Calculated properties

Cu1 Na1 S1 (P4/nmm) | PBEsol | bulk modulus 54 GPa
ordered Rb₀.₅K₀.₅TlAg₂Te₂ (C2/m) | SevenNet-l3i5 (machine-learned potential) | bulk modulus 20 GPa
Au1 Ba2 Cu1 (R3m) | HSEsol | bulk modulus 19 GPa
Ca1 Co1 Sn1 (P4/nmm) | PBEsol | bulk modulus 57 GPa